DFT results

According to WC, Sr2HfZrO6 in I4/m, no. 87 (remark: doubtful: it includes the strain energy of another functional's geometry) has an energy of mixing from SrHfO3 and SrZrO3 in the I4/mcm structure of -0.030 meV/atom.